Computed values

We ran LC-ωPBE-D3(BJ)/SMD//B3LYP-D4 with no outer waters on the aqueous conversion of [Mn(C2H8N2)(OH)(H2O)2]⁺ (distorted trigonal bipyramidal, sextet, ligand bound by 2 amine N) to [Mn(C2H8N2)(OH)(H2O)]⁺ (tetrahedral, sextet, ligand bound by 2 amine N) (balanced by liquid water; ligand, in any protonation state: ethylenediamine) (remark: not checked against measurements) and found that its ΔG⦵ at 25 °C is 2.4 kJ mol⁻¹.
When a Zn atom (bonded to 4 O; 3.20 Å from the defect) at interstitial H (charge +1; as a hydroxyl; nearest metals Ga at 2.3 Å, Ga at 2.6 Å, In at 2.7 Å, Zn at 3.2 Å and In at 3.2 Å) in amorphous In-Ga-Zn-O (In:Ga:Zn = 4:1:1) is calculated with r²SCAN (remark: not checked against measurements; a learned potential made the glass; without the cell's charged background, about 0.2 eV higher per unit of positive charge; with the core hole its sign may differ), the initial-state Zn 1s core-level binding energy shift relative to the Zn average in the defect-free film is -0.33 eV and the change in the atom's initial-state Zn 1s binding energy on introducing the defect is -0.02 eV.
When Ho-doped polar orthorhombic HfO$_2$ (Pca2₁) with Ho on 12.5% of cation sites and charge-compensating vacancies on 3.12% of O sites (zero external stress, random alloy modelled by one Hf$_{28}$Ho$_4$O$_{62}$ SQS) is calculated with LDA (remark: not checked against measurements), the mean electronic dielectric constant is 5.01.
When the band of the Si-Cl stretch of Cl bonded to Hf and Si (mixed with the symmetric Si-Cl stretch of Cl bonded to Si; skeletal bend at Si bonded to three Cl and O; one mode per cell) at the reacting site after the step SiCl4 → SiCl3* + Cl* on clean monoclinic HfO$_2$(-111) surface (cell area 1.3 nm²) is calculated with r2SCAN+rVV10 (remark: such values missed their lab check in r2SCAN+rVV10; the product may have lower forms), the ν̃_harm is 485 cm⁻¹.
When the etch step *OH + *OH → *O + H2O(g) (H2O forming from OH and a neighbouring OH; once the site has reacted with 2 HF) on clean alpha-Al$_2$O$_3$ (1-102) (1.22 nm² surface cell) is calculated with HSE06-D3(BJ)//r2SCAN+rVV10 (remark: not checked against measurements; a better way to the gas may need less; the initial surface may have a lower form), the overall barrier height (greatest energy of any state above any preceding one, desorption steps included) is 3.92 eV.
We ran ωB97M-V/C-PCM//B3LYP-D4 on the aqueous cleavage of the Ge-Si bond of Ge(SiH3)(OH)2-SiH3 (a cluster model of SiGe) by HF (1 further explicit water, etchant at 1 mol/L, direct path with no adduct) (remark: this method missed its lab check) and found that its Gibbs free energy of the reactant complex relative to the separated reactants at 25 °C is 18.3 kJ mol⁻¹, its free energy of activation (ΔG‡) measured from the separate reactants for Ge-Si bond rupture accompanied by Ge-F bond formation and hydrogen transfer at 25 °C is 194.1 kJ mol⁻¹ and its G(product complex) − G(separated reactants) at 25 °C is -25.8 kJ mol⁻¹.
When a gain peak (mostly the antisymmetric C-H stretch of CH3 bonded to Si) in the infrared difference spectrum (after less before, reacting groups only, field normal to the surface, 20 cm-1 line width) of the step O-H* + SiMe3(NMe2) → O-SiMe3* + HNMe2 on hydroxylated m-ZrO$_2$(001) (7.5 μ-OH per nm²) (cell area 1.1 nm²) is calculated with r2SCAN+rVV10 (remark: not checked against measurements; the product may have lower forms), the ΔI$_{IR}$ gained per cell (equal-height single line) is 19 km/mol.
When a Zn atom (bonded to 4 O at 1.88 to 2.10 Å) in amorphous Ga-Zn oxide (Ga:Zn = 1:5) (defect-free, quenched sample 7) is calculated with LAK on r2SCAN geometries (remark: such values missed their lab check; a learned potential made the glass), the ⁶⁷Zn quadrupolar coupling constant C_Q is -24.0 MHz.
We ran r2SCAN+rVV10 on a single Ta atom adsorbed on the Cu(110) surface at a biaxial tensile strain of 3% (remark: the adatom is metastable, as it's lower once it enters or rearranges the surface) and found that its nearest-neighbor Cu distance at the lowest-energy site is 2.41 Å, its adsorption height at the most stable site, measured from the clean surface's topmost atom is 1.10 Å, its Bader charge in the ground-state adsorption site is 0.78 e and its magnitude of the adatom's Hirshfeld magnetic moment (spin only) at the lowest-energy site is 1.10 μB.
When zinc diffusing interstitially in tetragonal Nb$_4$N$_3$ (space group #139) is calculated with r²SCAN, the net Bader charge of the Zn atom in the transition state is -0.65 e, the magnetic moment of Zn at the transition state is 0 μB, the transition-state relaxation volume is 16.7 Å³, the minimum Zn-Nb distance at the transition state is 2.22 Å and the minimum Zn-N distance at the transition state is 2.72 Å.
When Si$_2$H$_6$ at Ni-terminated Ni$_2$Si(100) (δ phase, b < a < c axis convention) precovered by 5.7 Cl per nm² (surface cell area 1.05 nm²) is calculated with rev-vdW-DF2 (remark: this method missed its lab check on clean surfaces; the layer rearranges into a higher form than its reference, and a lower one may exist; it may split as it lands), the energy of adsorption (negative = exothermic) is -1.52 eV and the shift in adsorption energy vs. the clean surface (positive if weaker) is 1.48 eV.
When the reaction NH3* + F* → NH2* + HF* on Ru(0001) precovered with 13.8 O per nm² (surface cell area 1.02 nm²) is calculated with optB88-vdW//rev-vdW-DF2 (remark: the same calculation in rev-vdW-DF2 missed its lab check on clean surfaces' barriers; the layer rearranges into a higher form than its reference, and a lower one may exist), the activation barrier from reactants adsorbed at infinite separation is 0.48 eV, the reverse activation energy relative to the separately adsorbed products is 0.71 eV and the ΔΔE_TS (covered − clean, each vs. gas phase) is 1.64 eV.
We ran PBE0-D3(BJ)/SMD//B3LYP-D4 on the aqueous cleavage of the Si-H bond of Si(OH)-H on an edge of a ten-atom cage cut from silicon and capped with H, as on a (100) face (a cluster model of silicon) by OH⁻ with N(CH3)4⁺ (associative route in 1 M pre-associated etchant with 3 extra explicit solvent waters) (remark: this method missed its lab check; the change with temperature is unreliable) and found that its log10 of the per-bond transition state theory rate in s⁻¹ at 80 °C with 1 M preformed etchant complex is 4.6.
We ran HSE on Cl-decorated O vacancy near the interface of amorphous HfO$_2$ on amorphous Al$_2$O$_3$ (distance from interface 1 into the amorphous Al$_2$O$_3$: 0.1 Å) (remark: one site in one model; its depth differs with its charge) and found that its net spin moment, q = +2 is 1 μB, its d(Cl–Al), shortest bond of the Cl atom, q = +2 is 2.380 Å, its intrinsic atomic orbital (IAO) partial charge of Cl in charge state +2 is -0.24 e and its Hirshfeld spin moment of the O atom carrying the most spin, charge state +2 is 0.73 μB.
We ran PBEsol ΔSCF on r2SCAN geometries on interstitial tantalum (Ta$_\text{i}$) in GaN (gallium nitride) (charge +3, atom: Ga with 3 N at 1.93 to 2.01 Å, 1 Ta at 2.42 Å and 5 Ga at 2.45 to 2.49 Å, part of the defect) (remark: such values missed their lab check, which had only other elements; metastable, as the same atoms form a lower defect) and found that its Ga 2p core-electron binding energy shift (ΔCEBE) relative to the pristine lattice is 1.40 eV.
When an In atom (with a share of the trapped electrons; neighbours O at 2.14, 2.16, 2.22 and 2.56 Å; nearest metal Zn at 2.81 Å; 1.44 Å from the defect) at an O vacancy (charge 0; the missing O was bonded to 1 In and 3 Zn; nearest metals In at 1.4 Å, Zn at 1.9 Å, Zn at 2.0 Å, Zn at 2.2 Å and Zn at 3.2 Å) in amorphous In-Ga-Zn-O (In:Ga:Zn = 2:1:3) is calculated with r²SCAN (remark: such values missed their lab check, which had only other elements; a learned potential made the glass; the sign means little, as η is near 1), the ¹¹⁵In NMR quadrupolar coupling parameter C_Q is 233 MHz and the electric field gradient asymmetry parameter is 0.87.
When the reaction Co(C5H5)(CO)* → Co(C5H5)* + CO* (further dissociation; following CoCp(CO)2 → Co(C5H5)(CO)* + CO*; the grafted Co is bonded to three Pt of the surface) on clean Pt(111) (1.07 nm² surface cell) is calculated with r2SCAN+rVV10 (remark: its electronic state is in doubt), the Bader charge of the reacting Pt atom at the transition state is -0.16 e, the Bader charge of the reacting Co atom at the transition state is 0.71 e and the Bader charge of the reacting C atom at the transition state is 1.07 e.
We ran HSE on the fluorine–yttrium complex (F$_\text{O}$–Y$_\text{Zr}$) in HfZrO$_4$ (HZO) (space group #7) (polar orthorhombic phase, Hf and Zr in alternate (001) planes, charge +1, spin 1/2, on the O site with 1 Hf and 2 Zr at a mean 2.11 Å, about C1 symmetry, nucleus: O with 2 Hf at 2.05 to 2.29 Å and 1 Zr at 2.17 Å, 2.39 Å from the atom with the most spin) (remark: a lower, rearranged state exists) and found that its isotropic ¹⁷O hyperfine constant A$_{iso}$ is -34.7 MHz, its axial component of the ¹⁷O hyperfine tensor, (A∥ − A$_{iso}$)/2 is -42.0 MHz, its ¹⁷O quadrupolar coupling constant C$_Q$ is -4.19 MHz, its asymmetry parameter η is 0.45, its site spin magnetisation (Voronoi-cell integration) is 0.255 electrons and its local s-channel spin population (PAW-sphere projection) is 0.006 electrons.
We ran r²SCAN on an O atom (bonded to 3 In and 1 Ga; 3.04 Å from the defect) at interstitial H (charge -1; as a hydroxyl; nearest metals In at 2.1 Å, In at 2.4 Å, In at 2.4 Å, In at 2.7 Å and In at 2.8 Å) in amorphous oxide of In and Ga in the atomic ratio 2:1 (remark: such values missed their lab check; a learned potential made the glass; the structure isn't a minimum in HSE06; it may ionize in a larger cell; metals trap two of the electrons, and in HSE06 such forms are almost never as stable as charge +1) and found that its ¹⁷O quadrupolar coupling constant C_Q is -1.54 MHz and its electric field gradient asymmetry parameter is 0.75.
When an O atom (bonded to 1 Ga and 3 Zn; 3.44 Å from the defect) at interstitial H (charge +1; as a hydroxyl; nearest metals Zn at 2.4 Å, Zn at 2.4 Å, Zn at 2.6 Å, Ga at 2.7 Å and Zn at 2.7 Å) in amorphous oxide of Ga and Zn in the atomic ratio 1:1 is calculated with HSE06 on r2SCAN geometries (remark: such values missed their lab check; a learned potential made the glass; includes a lasting rearrangement of the glass), the ¹⁷O quadrupolar coupling constant C_Q is 0.95 MHz.
When the reaction Si-O + NH3 → Si-NH2 + H-O of one molecule with one Si-O bond in Hf$_2$Si$_2$O$_5$N$_2$ in non-crystalline form (bond length 1.61 Å, one bond selected for a low transition-state energy, attacked Si (CN: 3 O, 1 N), leaving O (CN: 1 Si, 1 Hf) at 166° to the Si–O bond) is calculated with PBE0-D3(BJ) on r2SCAN+rVV10 geometries (remark: barely checked against measurements; a learned potential made the glass; other bonds change too; probably about 0.2 eV too low, to judge by coupled cluster on molecules; the search is unsure in glasses with a metal; the highest of 2 saddles; the attacked bond doesn't fully break; a higher saddle may lie on the way), the saddle-point energy (isolated molecule + pristine glass taken as zero) is 0.51 eV.
When wurtzite AlN with Sr on 25% of the cation sites and Ge on 25% of the cation sites (stress-free, one quasi-random Al24Sr12Ge12N48 cell, single domain) is calculated with r2SCAN+rVV10 (remark: this method missed its lab check), the piezoelectric strain coefficient d$_{33}$ is 4.3 pm/V, the piezoelectric strain coefficient d$_{31}$ is -2.1 pm/V, the piezoelectric strain coefficient d$_{15}$ is -3.5 pm/V and the d33,f (clamped film, along c) is 2.90 pm/V.
We ran r²SCAN on an In atom (bonded to 5 O and 1 H; to 5 O without the defect; 2.26 Å from the defect) at an O vacancy holding one H (charge +1; as H on metal; the missing O was bonded to 1 In and 2 Ga; nearest metals Ga at 1.8 Å, In at 2.3 Å, Ga at 3.0 Å, Ga at 3.6 Å and Ga at 3.7 Å) in amorphous oxide of In and Ga in the atomic ratio 1:5 (remark: not checked against measurements; a learned potential made the glass; includes a lasting rearrangement of the glass; without the cell's charged background, about 0.2 eV higher per unit of positive charge; with the core hole its sign may differ) and found that its initial-state In 1s core-level binding energy shift relative to the In average in the defect-free film is -0.11 eV and its change in the atom's initial-state In 1s binding energy on introducing the defect is 0.01 eV.
When a shorted capacitor of tetragonal (P4mm) PbTiO3 (001) between Pd(001) electrodes (16 cation planes thick, ending in TiO2 below and PbO above, fcc Pd strained to fit the film, abrupt single-domain model) is calculated with r2SCAN+rVV10 (remark: not checked against measurements; a band edge is near the Fermi level in r2SCAN+rVV10, so carriers may spill into the film), the change in mean electron barrier of both interfaces on polarization reversal (P$_{up}$ − P$_{down}$) is 0.20 eV.